{"compound": "monoclinic HfO2", "space_group": "P21/c", "system": "C on O's site next to Y on Hf's site, charge 0, spin 1/2, on the O site with 3 Hf at a mean 2.08 Å, about C1 symmetry, nucleus: O with 1 C at 1.47 Å and 3 Hf at 2.22 Å, 1.47 Å from the atom with the most spin", "method": "DD-PBE0 on HSE06 geometries", "isotropic part of the ¹⁷O hyperfine tensor [MHz]": -8.88, "anisotropic ¹⁷O hyperfine coupling constant b (A∥ = a + 2b) [MHz]": -11.2, "e²qQ/h for ¹⁷O [MHz]": -7.42, "net spin within the atom's Voronoi cell [electrons]": 0.067}
{"compound": "zinc-blende GaAs", "space_group": "F-43m", "system": "Os on Ga's site, charge 0, spin 1/2, about C3v symmetry", "method": "DD-PBE0 on HSE06 geometries", "remark": "sensitive to the k-mesh", "spin population summed over all As atoms [electrons]": 0.29, "spin population summed over all Ga atoms [electrons]": 0.24, "spin population summed over all Os atoms [electrons]": 0.47}
{"compound": "MoH2Cp2 adsorbed on Mo(110) precovered with 4.6 NH per nm²", "system": "1.75 nm² cell", "method": "optB88-vdW//rev-vdW-DF2", "remark": "the same calculation in rev-vdW-DF2 missed its lab check on clean surfaces; an adsorbate's ring lies on the surface, and has nearly left its metal; an adsorbed state may be short-lived; it may split as it lands", "shift in adsorption energy vs. the clean surface (positive if weaker) [eV]": 0.60}
{"compound": "Zr substituting for one Si atom at a depth of 3.2 Å in Si-terminated Mo3Si(110)", "method": "rev-vdW-DF2", "Zr height above the topmost atoms of the clean surface [angstrom]": -3.13, "deviation of the zirconium atom from the regular lattice position [angstrom]": 0.11, "shortest Zr–Mo distance [angstrom]": 2.73, "Zr Bader charge [e]": 1.04, "max. host atom displacement [angstrom]": 0.21}
{"compound": "gas-phase silylation reaction InCl3 + Si2Cl6 → In(SiCl3)Cl2 + SiCl4", "method": "ωB97X-D3(BJ)", "interatomic distance R(In-Si) of the newly created bond in the first product [angstrom]": 2.52, "Mayer bond index for the In-Si bond formed in the first product": 0.89, "partial atomic charge (Hirshfeld) on In in product 1 [e]": 0.52, "r(Si–Cl) for the bond formed in the second product [angstrom]": 2.02, "Mayer bond order of the second product's new silicon–chlorine bond": 1.25, "charge on the silicon centre in the second product by Hirshfeld partitioning [e]": 0.34}
{"compound": "antipolar orthorhombic (Pbca) Hf0.75Zr0.25O2 with Ba on 6.25% of the cation sites and compensating vacancies on 3.12% of the O sites", "system": "stress-free, one quasi-random Hf23Zr7Ba2O62 cell", "method": "LDA", "remark": "not checked against measurements", "energy relative to the polar orthorhombic Pca2_1 phase [meV per formula unit]": -27.7}
{"compound": "oxygen vacancy (V_O) in the vicinity of the Al2SiO5/GaN(0001) interface", "system": "4.0 Å into the amorphous Al2SiO5 from interface 1, the Ga face, (0001), of GaN against Al2SiO5, at a site bonded to 2 Al + 1 Si", "method": "HSE06", "remark": "one site in one model; shallow levels aren't counted; a nearby site is lower; a lower state of another sort isn't counted; includes a wider rearrangement of the stack; a lower structure may be missing", "energetically favoured charge state with E_F at the top of the GaN valence band [e]": 2, "thermodynamically stable charge state at E_F = E_CBM in GaN [e]": 0.00}
{"compound": "Si dangling bond back-bonded to two C and one O near the SiO2/3C-SiC(001) interface", "system": "0.8 Å into the 3C-SiC from interface 1, total charge 0, reaction: Si• + H2 → Si-H + H", "method": "HSE06", "remark": "one path at one site in one model; may include a change elsewhere in the stack; the products have a lower arrangement; this method missed its lab check", "E_a,rev [eV]": 0.04}
{"compound": "amorphous indium gallium zinc oxide with an atomic ratio of In:Ga:Zn = 1:1:4", "system": "O atom (bonded to 1 In, 1 Ga and 2 Zn; 3.82 Å from the defect) at an O vacancy holding one H (charge +1; as H on metal; the missing O was bonded to 2 Ga and 2 Zn; nearest metals Ga at 1.8 Å, Ga at 1.9 Å, Zn at 2.5 Å, Zn at 2.7 Å and Zn at 3.3 Å)", "method": "LAK on r²SCAN geometries", "remark": "such values missed their lab check; a learned potential made the glass; includes a lasting rearrangement of the glass", "C_Q(¹⁷O) [MHz]": -3.39}
{"compound": "Ta at the coincidence interface of Ir(111) with Si-terminated 3C-SiC(111)", "system": "one solute atom per 0.77 nm², matched at 4:3 surface cells, rotated by 30°, SiC strained by 1.9% and 1.9%", "method": "r²SCAN", "remark": "this method missed its lab check; an idealized interface, with no sites tried inside the SiC; the conductor would break within itself first", "Rice-Wang change in work of separation per solute atom, solute on the Ir fracture surface (negative if embrittling) [eV]": -0.29, "change in ideal work of separation per area, solute remaining on the Ir surface [J m⁻²]": -0.06}
{"compound": "(110) face of bare tantalum", "system": "ordered monolayer of the phosphonic acid C18H39O3P (R-PO(OH)2 → RPO3* + H2, R = octadecyl), 4.35 molecules per nm², 1 per cell", "method": "rev-vdW-DF2", "remark": "this kind of calculation missed its lab check", "coating thickness t (highest atom of the surface before coating to highest atom of the monolayer, H ignored) [angstrom]": 21.4}
{"compound": "a 3-atom Re cluster on bare β-Si3N4(0001)", "system": "unreacted with the surface", "method": "rev-vdW-DF2", "remark": "the same calculation in r2SCAN+rVV10 missed its lab check; the surface is metastable, as it has a lower form", "E_upright/heaped − E_flat [eV]": 1.49}
{"compound": "N vacancy near the interface of SiO2 on Si3N4 (model 2)", "system": "6.3 Å into the amorphous Si3N4 from interface 2, at a site bonded to 3 Si", "method": "HSE06", "remark": "one site in one model; the defect moves or rebonds away from this site", "net spin magnetic moment in charge state -3 [μB]": 0.00, "smallest Si-Si interatomic distance across the vacant site (charge state -3) [angstrom]": 3.17}
{"compound": "non-crystalline InGaZnO4", "system": "In atom (bonded to 6 O; 2.66 Å from the defect) at interstitial H (charge +1; as a hydroxyl; nearest metals Zn at 2.6 Å, In at 2.6 Å, Ga at 2.6 Å, In at 2.7 Å and Zn at 2.8 Å)", "method": "r²SCAN", "remark": "such values missed their lab check, which had only other elements; a learned potential made the glass; includes a lasting rearrangement of the glass; the sign means little, as η is near 1", "nuclear quadrupole interaction constant C_Q(¹¹⁵In) [MHz]": -120, "EFG asymmetry parameter η": 0.97}
{"compound": "third transition state (TS3) in the aqueous H2O2 oxidation of the Ge-Sn bond of the GeF3-SnH3 cluster model of GeSn", "system": "3 further explicit waters, etchant at 1 mol/L, multistep oxidation; at this point: Sn-O forms and Sn-O breaks", "method": "B3LYP-D4/C-PCM", "interatomic distance r(Ge-Sn) for the bond to the departing group [angstrom]": 6.126, "absolute value of the imaginary frequency [1/cm]": 42}
{"compound": "subsurface interstitial Cl under the Al/Co-terminated CoAl(110) surface", "system": "1.5 Cl atoms/nm², most stable site 2.15 to 4.3 Å deep", "method": "rev-vdW-DF2", "remark": "magnetic, but relaxed without spin", "Cl local vibrational mode (LVM) frequency, lowest of three, host frozen [1/cm]": 182, "Cl vib. freq. (fixed host, 2nd highest of 3 modes) [1/cm]": 339, "frequency ν of the stiffest of the three localized Cl modes with the host held fixed [1/cm]": 428}